Computed values

When a sodium substitutional in cubic diamond (carbon) (charge 0, spin 3/2, about Td symmetry, nucleus: Na with 12 C at 1.90 to 2.57 Å, part of the defect, 1.9 Å from the atom with the most spin) is calculated with r²SCAN on HSE06 geometries, the ²³Na NQCC is 0.00 MHz and the net unpaired spin inside the atomic Voronoi polyhedron is 0.154 electrons.
When a pair made of sodium incorporated on the magnesium sublattice and the oxygen vacancy in rock-salt magnesia (charge 0, spin 1/2, about C4v symmetry, nucleus: Na with 5 O at 2.21 to 2.22 Å, part of the defect, 4.27 Å from the atom with the most spin) is calculated with hybrid DFT (HSE06), the ²³Na NQCC is 4.26 MHz, the quadrupolar asymmetry parameter η_Q is 0.00, the net unpaired spin inside the atomic Voronoi polyhedron is 0.107 electrons, the s-orbital spin population in the atom's PAW sphere is 0.005 electrons and the integrated p spin density inside the atomic PAW sphere is 0.007 electrons.